Simulation summary

With DFT-PBEsol, we obtain for RbNa2BiBr6 (#146) a lowest optical phonon at the zone centre (negative if imaginary) of 35.44 cm⁻¹, a mean electronic relative permittivity of 3.428, a long-wavelength refractive index (mean over directions) of 1.852 and a birefringence (extraordinary less ordinary index) of -0.011. With SevenNet-l3i5 (machine-learned potential), we obtain for SnIrF6 (#148) (on the lattice of PbIrF6) a lowest optical phonon at the zone centre (negative if imaginary) of 63.03 cm⁻¹.